Simulation summary

According to LDA, monoclinic Sc2InYN4 (space group P2/m) has a calculated smallest direct gap of 0.659 eV.

According to HSE06, hexagonal CaZnSn (space group P63mc) (at a pressure of 1 GPa) has a calculated band gap of 0.00 eV.